Calculated properties

| Formula | Case | Method | Remark | E_th (thermochemical, 0 K) [eV] |
|---|---|---|---|---|
| gas-phase dissociative ionization e⁻ + BMe3(PH3) → BMe2(PH3) + CH3⁺ + 2 e⁻ | - | CCSD(T)//ωB97X-D3(BJ) | not checked against measurements | 13.39 |
| the gas-phase dissociative electron attachment e⁻ + InH(NH2)2 → InH(NH2) + NH2⁻ | - | PBE0-D3(BJ)//ωB97X-D3(BJ) | not checked against measurements | 2.50 |
| gas-phase dissociative electron attachment e⁻ + AlH2(NHMe) → AlH2⁻ + NHMe | - | CCSD(T)//ωB97X-D3(BJ) | not checked against measurements | 3.26 |
| the gas-phase dissociative electron attachment e⁻ + AlCl2(OEt) → AlCl2⁻ + OEt | - | PBE0-D3(BJ)//ωB97X-D3(BJ) | not checked against measurements; a structure keeps a stray imaginary mode | 2.29 |
| the gas-phase dissociative electron attachment e⁻ + GaF3 → GaF2 + F⁻ | - | B2GP-PLYP-D3(BJ)//ωB97X-D3(BJ) | not checked against measurements | 1.78 |
| gas-phase dissociative ionization e⁻ + BMe2Br → BMe2 + Br⁺ + 2 e⁻ | - | B2GP-PLYP-D3(BJ)//ωB97X-D3(BJ) | not checked against measurements | 16.17 |
| gas-phase DEA channel MoBr2(CO)2 + e⁻ → MoBr2(CO)⁻ + CO | - | r2SCAN-D4//ωB97X-D3(BJ) | not checked against measurements | -0.43 |
| gas-phase ion-pair formation e⁻ + nBuNH2 → CH3CH2CH2CH2NH⁺ (rearranged) + H⁻ + e⁻ | parent molecule: butylamine | PBE0-D3(BJ)//ωB97X-D3(BJ) | not checked against measurements | 8.66 |
| gas-phase MoCl2(CO)⁺ production via e⁻ + MoCl2(CO)2 → MoCl2(CO)⁺ + CO + 2e⁻ | - | CCSD(T)//ωB97X-D3(BJ) | not checked against measurements | 9.87 |
| ion-pair production in the gas phase (e + TiCl(NH2) → Ti(NH2)⁺ + Cl⁻ + e) | - | CCSD(T)//ωB97X-D3(BJ) | not checked against measurements | 7.94 |
| gas-phase dissociative electron attachment e⁻ + NsBu2 → CH3CHNCH(CH3)CH2CH3 + C2H5⁻ | parent molecule: di-sec-butylaminyl radical | r2SCAN-D4//ωB97X-D3(BJ) | not checked against measurements | 1.17 |
| gas-phase dissociative ionization e⁻ + GeMe2(SiH3) → GeMe(SiH3)⁺ + CH3 + 2 e⁻ | - | CCSD(T)//ωB97X-D3(BJ) | not checked against measurements | 10.03 |